ordered NbAs<sub>0.5</sub>P<sub>0.5</sub> (Imm2), (100) surface plane, 8.4 Å thin film | PBEsol | mean NN distance 2.480 Å | z<sub>max</sub> − z<sub>min</sub> of the slab's atomic positions 6.905 Å | minimum distance between any two atoms 2.353 Å
In<sub>2</sub>Ga<sub>5</sub>P<sub>7</sub> (Imm2) | PBEsol+D3(BJ) | calculated max. energy gap near E<sub>F</sub> 1.115 eV | calculated HOMO-LUMO gap 1.115 eV